Computed values

Within r²SCAN, of the electrons alone, at long wavelengths, N5Na [Amm2] is found to have a refraction index of 1.463 and an optical anisotropy Δn of 0.155.
carobbiite (FK) was studied in r²SCAN, of the electrons alone, at long wavelengths, where its refraction index equals 1.391 and its optical anisotropy Δn equals 0.000. Measurements on FK (Fm-3m) find a refractive index of 1.352 (single crystal, at 589 nm, 298 K).
H3LiO5Se [P1] was studied in r²SCAN, of the electrons alone, at long wavelengths, where its refraction index equals 1.533 and its optical anisotropy Δn equals 0.039.
Cs5AgCl4 [P4/mmm] was studied in r²SCAN, of the electrons alone, at long wavelengths, where its refraction index equals 1.888 and its optical anisotropy Δn equals 0.205.
BF4Rb [I41/amd] was studied in r²SCAN, of the electrons alone, at long wavelengths, where its refraction index equals 1.363 and its optical anisotropy Δn equals 0.003. In experiments on BF4Rb (Pnma), the refractive index is 1.333 (at 589 nm).
Within r²SCAN, of the electrons alone, at long wavelengths, ordered LiSn0.5Ge0.5O2 [C2] is found to have a refraction index of 2.045 and an optical anisotropy Δn of 0.140.
Within r²SCAN, of the electrons alone, at long wavelengths, Be2MgP2 [P-3m1] is found to have a refraction index of 2.938 and an optical anisotropy Δn of 0.024.
Within r²SCAN, of the electrons alone, at long wavelengths, Cs3PO4 [Pmmn] is found to have a refraction index of 1.655 and an optical anisotropy Δn of 0.014.
BiO6Y3 [Ia-3] was studied in r²SCAN, of the electrons alone, at long wavelengths, where its refraction index equals 2.087 and its optical anisotropy Δn equals 0.000.
Within r²SCAN, of the electrons alone, at long wavelengths, BrF6NO2 [C2/m] is found to have a refraction index of 1.556 and an optical anisotropy Δn of 0.042.
GeO8Zr3 [I-42m] was studied in r²SCAN, of the electrons alone, at long wavelengths, where its refraction index equals 2.188 and its optical anisotropy Δn equals 0.085.
perovskite GaO3Y was studied in r²SCAN, of the electrons alone, at long wavelengths, where its refraction index equals 2.049 and its optical anisotropy Δn equals 0.031.
Within r²SCAN, of the electrons alone, at long wavelengths, Li2O6TiW [Pc] is found to have a refraction index of 2.260 and an optical anisotropy Δn of 0.112.
CaO4S [Cmcm] was studied in r²SCAN, of the electrons alone, at long wavelengths, where its refraction index equals 1.566 and its optical anisotropy Δn equals 0.015. Experimentally, CaO4S (Cmcm) has a refractive index of 1.57 (anhydrite) and a size of the birefringence of 0.044 (anhydrite, at 589 nm).
Within r²SCAN, of the electrons alone, at long wavelengths, Be2La2O5 [C2/c] is found to have a refraction index of 2.056 and an optical anisotropy Δn of 0.078.
Within r²SCAN, of the electrons alone, at long wavelengths, GeAsSe [Pnna] is found to have a refraction index of 2.808 and an optical anisotropy Δn of 0.545.